Crystal, Space group, Case, Functional, Remark, Result
CdZn2S3, R3m, -, GGA-PBEsol, -, computed minimum direct band gap 1.470 eV
HfNi4P2, P42/mnm, "(001) surface, 5.3 Å film", r²SCAN, -, average nearest-neighbour interatomic distance 2.266 Å; extent of the slab's atomic coordinates along the surface normal 3.745 Å; shortest nearest-neighbor distance 2.183 Å
La5PAs4, #71, "(010) face, 6.1 Å thick", HSE, doubtful: this k-mesh is coarse for a metal, ionisation energy 3.8 eV
CuAl2-type Ta2Ni, I4/mcm, -, optPBE-vdW, -, density of states within about 0.4 eV of the Fermi energy 0.943 states/eV per atom
Hf2FeCu, P4/mmm, -, PET-OMat-S (machine-learned potential), -, bulk elastic modulus 135 GPa
Pd4Cd3Ag2, #71, -, GGA-PBEsol, -, formation energy per atom -0.2 eV atom⁻¹
BaYAgSe3, #63, "(110) face, 4.0 Å thick", r²SCAN, -, ionisation energy 4.8 eV
ZrTiCoPd, -, "(110) film, about 8 Å thick (on the ordered crystal's own axes)", SCAN+rVV10, -, density of states within about 0.2 eV of the Fermi energy 0.798 states/eV per atom
cubic CaSiO3 perovskite, -, "substitutional palladium on the calcium site (Pd_Ca), dopant: Pd, 12.5%", LDA, "doubtful: the cells may differ in a second way, such as a distortion that only some of them made, so their differences needn't come from the stated change", computed widest gap in the density of states around E_F 3.353 eV; computed E_LUMO − E_HOMO 0.000 eV
TiSnSe4, #164, "substitutional aluminum on the tin site (Al_Sn), 1 of 6 replaced", r2SCAN+D3(BJ)+SOC, -, substitution energy E_sub -0.8 eV
Sr2CuAgZn, #8, -, HSE, -, volume 27 Å³/atom
AgHg3SbO6, #167, -, evGW0@PBEsol, -, computed bandgap energy 2.1 eV
La2Pt3As, Fmmm, "P substituting for As, 1 in 6", HSE, -, density of states within about 0.4 eV of the Fermi energy 0.344 states/eV per atom
NbW6Mo, #65, "substitutional hafnium on the niobium site (Hf_Nb), 1 of 4 replaced", vdW-DF2, doubtful: it includes the strain energy of another functional's geometry, substitution energy E_sub 0.2 eV
Ta2VMn2Co, #63, -, GGA-PBEsol, -, density of states within about 0.4 eV of the Fermi energy 1.307 states/eV per atom; enthalpy of mixing ΔH_mix from the P63/mmc end members Ta2VMn3 and Ta2VCo3 7.342 meV atom⁻¹
RhPtGe2, #31, "substitutional ruthenium on the rhodium site (Ru_Rh), 1 of 8 replaced", r2SCAN+rVV10, doubtful: it includes the strain energy of another functional's geometry, substitution energy E_sub 0.7 eV
HfTaCN, P3m1, "(11-20) surface, 6.2 Å film", HSE, -, density of states within about 0.2 eV of the Fermi energy 0.379 states/eV per atom
Mo2GeSi3, P4mm, -, r²SCAN, -, density of states within about 0.2 eV of the Fermi energy 0.075 states/eV per atom
Fe3Pt, I4/mmm, "(100) surface, 3.7 Å film", HSE, doubtful: it includes the strain energy of another functional's geometry, surface energy per unit area 1.9 J/m^2
Ti6Ta2Mo, #147, "(11-20) face, 7.8 Å thick", GGA-PBEsol, -, work function Φ 3.6 eV
WMoRu6, #164, "(10-10) face, 9.4 Å thick", GGA-PBEsol, -, surface energy per unit area 3.2 J/m^2
Ti4RuAlN2, P-6m2, "(11-20) surface, 7.3 Å film", optPBE-vdW, -, work function Φ 3.7 eV
Y2RuCo, #225, -, r²SCAN, -, density of states within about 0.2 eV of the Fermi energy 0.495 states/eV per atom; avg. Fermi velocity v_F 6.363 10⁵ m/s; Hill-averaged shear modulus G_H 52.41 GPa; VRH Young's modulus 135.4 GPa; C11 198.8 GPa; C12 63.36 GPa
Mg2ZnS2Se, #36, "(100) face, 6.0 Å thick", HSE, -, ionisation energy 6.4 eV
rhombohedral perovskite LaGaO3, -, "neutral lanthanum vacancy (V_La), 30-atom host supercell, chemical potentials taken from the elemental phases", GGA-PBEsol, -, defect formation enthalpy ΔH_f 12.8 eV
ScHfCu, P4/nmm, -, N12, -, formation energy per atom -0.1 eV atom⁻¹
MnAuZn2, I-4m2, "(100) surface, 4.0 Å film", HSE, doubtful: it includes the strain energy of another functional's geometry, surface energy per unit area 1.0 J/m^2
Fe2PtNiN, #123, "substitutional cobalt on the iron site (Co_Fe), 1 of 12 replaced", r²SCAN, -, density of states within about 0.4 eV of the Fermi energy 0.587 states/eV per atom; spin polarisation near the Fermi level -66.24 %; total spin moment per cell 38.72 μ_B; highest spin magnetic moment among all atomic sites 2.912 μ_B
Sr2BeP2, #36, "neutral beryllium interstitial (Be_i), 30-atom host supercell, chemical potentials taken from the elemental phases", GGA-PBEsol, -, defect formation enthalpy ΔH_f 1.1 eV
Zr2Ir, #140, "(101) face, 8.5 Å thick", r²SCAN, -, surface energy per unit area 1.9 J/m^2
SnSi4C2Ge3, Cm, -, HSE, -, density of states within about 0.4 eV of the Fermi energy 0.114 states/eV per atom
W5RuPt4, #123, -, PET-OMAD-S (machine-learned potential), -, minimum optical phonon frequency ω_min at the Γ point (imaginary modes negative) 47.22 cm⁻¹